Simulation summary

β-Si3N4(0001) (6.0 NH2/nm², 6.0 NH/nm²), C atom (in C13H17HfO; bonded to H, 2 C and Hf; one of 8 alike) of the adsorbed product of the step N-H* + Hf(MeCp)2Me(OMe) → N-Hf(MeCp)2(OMe)* + CH4, surface coverage 0.67 nm⁻²; PBEsol ΔSCF on r2SCAN+rVV10 geometries (remark: not checked against measurements; the product may have lower forms); core-level C 1s binding-energy shift (relative to C bonded to H, 2 C and Hf in gaseous Hf(MeCp)2Me(OMe), 1.42, 1.42 and 2.50 Å from its heavy neighbours) -1.05 eV
polar o-Hf0.5Zr0.5O2 with 3.12% of the cations replaced by Ti, fully relaxed, one Zr16Hf15TiO64 SQS, lowest unconstrained polarization switching pathway found for 32 f.u.; DFT (LDA) (remark: not checked against measurements; its saddle is one of uniform reversal); energy barrier for polarization reversal 50.6 meV per formula unit
the gas-phase dissociation BCl2(NH2) → BCl2 + NH2; B2GP-PLYP-D3(BJ)//ωB97X-D3(BJ) (remark: not checked against measurements); ΔE_diss(0 K) 5.72 eV
amorphous phase of In-Ga-Zn-O with 2:1:1 cation stoichiometry, 11 O atoms (those within 4 Å of the defect) at interstitial H (charge -1; as H on metal; nearest metals In at 1.8 Å, In at 2.3 Å, Zn at 2.4 Å, Zn at 3.0 Å and Zn at 3.1 Å); DFT-r2SCAN (remark: not checked against measurements; a learned potential made the glass; usually not the lowest form at this charge; without the cell's charged background, about 0.2 eV higher per unit of positive charge); average defect-induced change in the initial-state O 1s binding energy of the same atoms -0.15 eV
Si(100)-(2×1), with one OH and one H on each dimer, and every OH on the same side of the row, recoil ejection of H from the surface, T = 0 K, cell area A = 1.18 nm², E_recoil = 5.482 eV, outward and ⊥ surface, outermost H bound to 1 surface O, single trajectory; r2SCAN molecular dynamics; sphere-integrated magnetic moment on the H after 1.75 fs 0.00 Bohr magnetons; sphere-integrated magnetic moment on the H after 4.09 fs 0.17 Bohr magnetons; sphere-integrated magnetic moment on the H after 8.78 fs 0.32 Bohr magnetons; sphere-integrated magnetic moment on the H after 16.12 fs 0.38 Bohr magnetons; sphere-integrated magnetic moment on the H after 24.48 fs 0.38 Bohr magnetons
α-quartz silica, tin atom occupying a silicon lattice site adjacent to an oxygen self-interstitial, charge +2, spin 1, about C1 symmetry, nucleus: Si with 4 O at 1.56 to 1.92 Å, 2.77 Å from the atom with the most spin; r2SCAN on HSE06 geometries (remark: the isotropic part lacks core polarization); Fermi-contact hyperfine coupling a for silicon-29 -10.1 MHz; A_dip(²⁹Si) (A∥ = A_iso + 2A_dip) -2.62 MHz
4H-SiC [P63mc], Cl on C's site next to interstitial F, 4H polytype, charge 0, on the C site with 4 Si at 1.88 to 1.90 Å; DFT-r2SCAN (remark: such values missed their lab check); initial-state C 1s core-level binding energy shift relative to the pristine crystal for an atom 3.6 Å from the defect center -0.13 eV; initial-state C 1s core-level shift (CLS) in binding energy vs. pristine bulk, mean over 2 atoms 3.7 Å from the defect centre 0.37 eV; initial-state C 1s core-level binding energy shift relative to the pristine crystal for an atom 3.9 Å from the defect center 0.25 eV
breaking of the Ge-Te bond in a cluster model of GeTe, GeH2(OH)-TeGeH3, on reaction with HBr in the aqueous phase, 3 extra explicit H2O, [preassociated etchant] = 1 M, direct route, no adduct; r2SCAN-D4/SMD//B3LYP-D4 (remark: this method missed its lab check; the vibrations don't confirm a saddle); free-energy barrier from the separated reactants for Ge–Br bond formation and Ge–Te bond cleavage at 25 °C 63.3 kJ/mol
indium gallium zinc oxide [No. 160], phosphorus atom occupying a gallium lattice site; DD-RSH-CAM; nearest-neighbor P-O distance (charge state +2) 1.60 angstrom; phosphorus displacement from the lattice site in the +2 charge state 0.03 angstrom
aqueous [HfCl(OH)5]²⁻, octahedral, singlet; ωB97M-V/SMD//B3LYP-D4 with no outer waters; HOMO level -9.477 eV; LUMO eigenvalue (state may have diffuse character) 0.827 eV; continuum solvation energy -860.0 kJ/mol; dipole moment (origin at the center of mass) 3.76 D
inward diffusion of H at the Cu(111) surface, the most weakly bound atom of an adsorbed layer of 15.8 H atoms/nm² (8 per cell), with the others left on the surface, from its most stable site up to 2.15 Å deep to that 2.15 to 4.3 Å deep, no tunneling; RPBE + harmonic transition-state theory on rescaled rev-vdW-DF2 geometries and vibrations (remark: not checked against measurements; metastable, as a structure with another adatom moved lies lower; the saddle leads to a state with another adatom moved); log₁₀ rate constant (s⁻¹) at 200 °C 10.4; log₁₀ rate constant (s⁻¹) at 300 °C 10.8; log₁₀ rate constant (s⁻¹) at 400 °C 11.2
Al(CH3)2Cl* → Al(CH3)2* + Cl* on the Al-terminated θ-CuAl2(001) surface; harmonic transition-state theory on rev-vdW-DF2 (remark: this method missed its lab check on barriers); log10 of the forward rate constant in s⁻¹ at 200 °C 8.1; log10 of the forward rate constant in s⁻¹ at 300 °C 8.8; log10 of the forward rate constant in s⁻¹ at 400 °C 9.3; log10 of the site-normalized backward rate constant in s⁻¹ at unit coverages, 300 °C 12.0; base-10 logarithm of the reactive sticking coefficient at 300 °C 0.0
GaS monolayer on a polar α-In2Se3 monolayer, cells: 2×2 on √3×√3, twist: 30°, polar layer: strained to match, dipole toward GaS, fourfold side at the interface; r2SCAN+rVV10 (remark: not checked against measurements); valence band maximum relative to the vacuum above (at 0.53 of the way from Γ to K in the supercell's folded zone) -5.482 eV; fraction of the VBM probability density in layer 1 from the bottom 100 %; fraction of the VBM probability density in layer 2 from the bottom 0.00 %; CBM energy vs. upper vacuum level (supercell Γ point) -4.379 eV; proportion of the conduction-band-edge state localised in layer 1 from the bottom 93 %; proportion of the conduction-band-edge state localised in layer 2 from the bottom 7 %
the gas-phase ion-pair formation e⁻ + SbH2Cl → SbHCl⁺ + H⁻ + e⁻; B2GP-PLYP-D3(BJ)//ωB97X-D3(BJ) (remark: not checked against measurements); thermochemical threshold at 0 K 10.53 eV
short-circuited IrO2(101)/AlN(0001)/IrO2(101) capacitor with a wurtzite film and O-terminated electrodes, single polar domain, 8 cation layers thick, IrO2 (rutile structure) strained to the film's in-plane lattice; r2SCAN+rVV10 (remark: not checked against measurements; an electrode reconstructed; an interface reacted); normal component of the electric field within the film (negative if directed against the polarisation) -2.4 MV/cm
vacant O site in amorphous In–Zn oxide (In:Zn = 2:1), EF at CBM, ½O2 as reference state, 168-atom structure no. 5; DFT-r2SCAN (remark: a learned potential made the glass; not checked against measurements); formation energy E^f[X^q] of the lowest-energy site, q = 0 2.57 eV